At the harmonic transition-state theory on rev-vdW-DF2 level, the reaction Ni(CH3CH(CH3)NCHCHNC(CH3)CH3)* → Ni* + CH3CH(CH3)NCHCHNC(CH3)CH3* on Ni/Si-terminated NiSi(010) (axes b < a < c) (remark: this method missed its lab check on barriers; only an estimate, as no saddle converged) shows a log10(k_1/s⁻¹), forward step, T = 200 °C of 1.8, a log10(k_1/s⁻¹), forward step, T = 300 °C of 3.8, a log10(k_1/s⁻¹), forward step, T = 400 °C of 5.2 and a log10(k_rev/s⁻¹) at 300 °C, per site at unit coverages of 2.5.
At the transition-state theory with Eckart tunneling on PBE0-D3(BJ)//ωB97X-D3(BJ) level, the gas-phase abstraction Ti(CH3CH(CH3)O)4 + H → Ti(CH3CH(CH2)O)(CH3CH(CH3)O)3 + H2 (remark: not checked against measurements) shows a log₁₀ of the second-order rate constant (cm³ molecule⁻¹ s⁻¹) in the infinite-pressure limit at 100 °C of -14.6, a log₁₀ of the second-order rate constant (cm³ molecule⁻¹ s⁻¹) in the infinite-pressure limit at 200 °C of -13.8, a log₁₀ of the second-order rate constant (cm³ molecule⁻¹ s⁻¹) in the infinite-pressure limit at 300 °C of -13.2 and a log₁₀ of the second-order rate constant (cm³ molecule⁻¹ s⁻¹) in the infinite-pressure limit at 400 °C of -12.8.
At the RPBE//r2SCAN+rVV10 level, the etch step *TaO + *Cl → TaOCl(g) (the Ta is an adatom, and takes Cl from the terrace) on Ta(110) with 4.9 Cl per nm² on its terrace (1.23 nm² cell) (remark: not checked against measurements; its electronic state is in doubt; other bonds change too; the open-shell product is less sure) shows a ΔE to the separated products of 3.78 eV, an E_des(product) of 4.06 eV and a desorption energy of the gas-phase product from its most stable adsorbed configuration found of 4.20 eV.
At the r²SCAN level, an O atom (bonded to 2 In and 1 Ga; 3.81 Å from the defect) at interstitial H (charge -1; as H on metal; nearest metals Ga at 1.6 Å, In at 2.1 Å, Ga at 3.0 Å, Ga at 3.1 Å and Ga at 3.4 Å) in a-InGaO (In:Ga = 2:1) (remark: not checked against measurements; a learned potential made the glass; usually not the lowest form at this charge; without the cell's charged background, about 0.2 eV higher per unit of positive charge; with the core hole its sign may differ) shows an initial-state O 1s core-level shift (CLS) from the mean O binding energy in the defect-free film of -0.14 eV and a ΔE_B(O 1s, initial state) with respect to the same site in the defect-free cell of 0.01 eV.
At the HISS level, Ga-vacancy defect near the interface of a pseudomorphically strained In₀.₅Ga₀.₅As epilayer on InP(001) (In₀.₅Ga₀.₅As side of interface 1, depth 5.2 Å, 4 As first neighbours) (remark: one site in one model; shallow levels aren't counted; the defect moves or rebonds away from this site) shows a stable charge state q at E_F = E_V (In₀.₅Ga₀.₅As) of 3 e and a stable charge state at the CBM of In₀.₅Ga₀.₅As of -3 e.
According to r2SCAN+rVV10, ferroelectric t-PbZr₀.₅Ti₀.₅O₃(001) (P4mm) between (001)-oriented gold plates with no voltage across them (17 cation planes thick, ending in PbO, ordered alloy, fcc Au strained to fit the film, abrupt single-domain model, at the interface that the polarization points away from) (remark: not checked against measurements) has a height of the first electrode layer above the film's outermost cations of 2.69 Å, an out-of-plane buckling of the electrode's atomic layer adjacent to the film of 0.27 Å, an areal Bader charge density of the nearer half of the electrode of 1.02 e/nm², an average atoms-in-molecules (AIM) charge q(O) of the film's outermost oxygen of -1.13 e and a height of the film's outermost O atom relative to its last cation plane of 0.50 Å.
At the r²SCAN level, As on Ga's site next to O on As's site in zinc-blende GaAs [F-43m] (charge +1, C3v symmetry, local vibrational mode: the only one, 2-fold degenerate) shows a kinetic energy distribution (KED) fraction for the O atom in the defect of 0.92, a mode KE fraction on one Ga at 2.00 Å from defect O (max. of 3 values) of 0.02, a kinetic energy fraction of the mode localized on the 2nd largest contributor of the 3 Ga neighbors at 2.00 Å from the defect O of 0.02 and a 3rd highest kinetic energy distribution (KED) fraction among the 3 gallium atoms 2.00 Å from the defect's oxygen of 0.02.
At the HSE06 on r2SCAN+rVV10 geometries level, polar orthorhombic (Pca21) HfO2 with Al on 6.25% of the cation sites, Gd on 6.25% of the cation sites and compensating vacancies on 3.12% of the O sites (stress-free, one quasi-random Hf28Al2Gd2O62 cell, uniform polarization reversal with oxygen crossing the cation planes, through Pbcm) (remark: the polar phase is strongly distorted; 4f levels left out) shows a calculated bandgap energy (at the transition state) of 5.01 eV.
According to RPBE on rescaled rev-vdW-DF2 geometries, stepped Ru(101̄5) with an adsorbed layer of atomic O (O areal density 4.9 atoms nm⁻²) (remark: the same calculation in rev-vdW-DF2 missed its lab check on pure metals) has a layer adsorption energy per O atom, referenced to H₂O(g) minus H₂(g), exothermic negative of -0.21 eV.
At the DD-r2SCAN level, the Rh(Ge) defect in rutile germanium dioxide [P4₂/mnm] (minimum-energy configuration at every charge state) (remark: the supercell may bias an open shell's anisotropy; not checked against measurements) shows a strain derivative of the formation energy in charge state 0 under tensile biaxial strain in the (001) plane of -24 meV/% and a strain derivative of the defect formation energy under uniaxial tension along [100], charge state 0 of -6 meV/%.
At the rev-vdW-DF2 level, adsorbed HCl on Si-terminated NiSi₂(111) carrying 15.6 pre-adsorbed Ni per nm² (slab cell with a surface area of 1.15 nm²) shows a Bader charge on the adsorbate (net) of 0.03 e, a ΔΦ_ads of -0.30 eV and a wavenumber of the stiffest harmonic adsorbate mode of 2683 1/cm.
At the PBEsol + defect scattering theory level, Cl substituting for Y in an off-center position in yttrium monosilicide (YSi) [Cmcm] (remark: not checked against measurements) shows a direction-averaged residual resistivity per atomic percent in the dilute limit of 83.9 μΩ cm per at.%.
At the rev-vdW-DF2 level, the band of the symmetric Mo-Si stretch of SiH bonded to four Mo (one mode per cell) at the reacting site after the step SiH2* → SiH* + H* (earlier: SiH4 dissociates at its bond to H, then the fragment gives H to the face) on bare Mo(110) (1.1 nm² cell) (remark: not checked against measurements; the product may have lower forms) shows an I_IR per cell (E ⊥ surface) of 0.7 km/mol.
At the HSE06 on r2SCAN geometries level, an O atom (bonded to 2 Ga and 1 Zn at 1.83 to 2.07 Å) in a-GaZnO (Ga:Zn = 1:1) (defect-free quenched configuration #6) (remark: such values missed their lab check; a learned potential made the glass) shows a nuclear quadrupole coupling constant C_Q of ¹⁷O of 5.15 MHz.
At the HISS level, a regular Si-Si bond with added H and F near the interface of SiO2 on Si(001) (model 3) (in the silicon, 1.6 Å away from interface 1) (remark: one site in one model; the defect moves or rebonds away from this site; its depth differs with its charge; not checked against measurements) shows a binding energy (positive if bound) w.r.t. free H and F atoms, total charge +1 before and after of 7.64 eV.
At the rev-vdW-DF2 with HSE06 band edges level, the Y(Zn) defect in ordered Mg₀.₅Zn₀.₅Se [P4̄m2] (ordered alloy, chemical potentials referenced to the elemental phases) (remark: not checked against measurements) shows a ΔH_f (E_F = E_VBM + E_g/2) of -1.85 eV and a most stable charge state with the Fermi level at midgap of 1 e.